Compound  Symmetry  Theory  Reflectivity for light of wavelength 450 nm [%]  Reflectivity for light of wavelength 550 nm [%]  Reflectivity for light of wavelength 633 nm [%]  Reflectivity for light of wavelength 650 nm [%]
C2F3Sc4  P-3m1  r²SCAN+rVV10  24  27  21  18